Formula & Symmetry & Case & Method & Remark & Surface energy [J/m²] \\
\hline
B4Nb2Ta(170) surface & Immm, orthorhombic & - & r2SCAN & - & 3.08 \\
RbKNaBiTe3 & P213 & (210) surface & r2SCAN+rVV10 & perhaps lowered by a distortion & 0.35 \\